First-principles data

PBEsol predicts that monoclinic Sn3Cd7 (C2/m) has a mean distance from the Cd site to its 12 nearest neighbours of 3.185 Å. PBEsol gives monoclinic CdMnCl2 (C2/m) a mean distance from the Cd site to its 12 nearest neighbours of 3.633 Å.